First-principles data

With HSE, we obtain for As on O's site in wurtzite ZnO in P63mc (net spin 1 μB at charge +4 and 0 μB at charge +3) (remark: it has rearranged away from the named sites; one charge is never the lowest (negative U); the same atoms are lower as another defect; an unsure charge correction; such barriers missed their lab check, and real ones can be far lower) a non-radiative electron-capture barrier by Marcus theory, starting from charge state +4 of 0.37 eV, a classical barrier to hole trapping by the defect in charge state +3, from configuration-coordinate curves of 0.06 eV and an Eb (Marcus), hole capture, q = +3 of 0.06 eV.

With DD-r²SCAN, we obtain for interstitial Ta in zinc-blende GaAs in F-43m (net spin 3 μB at charge +2 and 2 μB at charge +1) (remark: such barriers missed their lab check, and real ones can be far lower) a non-radiative electron-capture barrier by Marcus theory, starting from charge state +2 of 0.11 eV, a classical barrier to hole trapping by the defect in charge state +1, from configuration-coordinate curves of 0.80 eV and an Eb (Marcus), hole capture, q = +1 of 0.63 eV.